| formula | case | theory | remark | isotropic ¹¹⁵In hyperfine coupling a [MHz] | axial ¹¹⁵In hyperfine coupling b (A∥ = a + 2b) [MHz] |
|---|---|---|---|---|---|
| bixbyite In₂O₃ | indium-site beryllium, charge 0, spin 1/2, on the In site with 6 O at a mean 2.19 Å, about C1 symmetry, nucleus: In with 6 O at 2.11 to 2.25 Å, 2.25 Å from the atom with the most spin | HSE06 | a lower, rearranged state exists; the isotropic part lacks core polarization | -62.6 | -2.31 |